First-principles data

Formula, Space group, System, Functional, Substitution energy [eV]
Rh2NiZn3, P-3m1, "Ga_Zn defect (next to 1 Ni, 7 Rh and 6 Zn), 1 in 18", r²SCAN+rVV10, -1.00